DFT results

- Zr₃NiIr₂ZnGa₂ (Amm2): r2SCAN average interband ε₂ between 800 and 2500 nm 35
- K₂BiInO₄ (P2/m): r2SCAN electronic band gap at the r2SCAN level without SOC 2.03 eV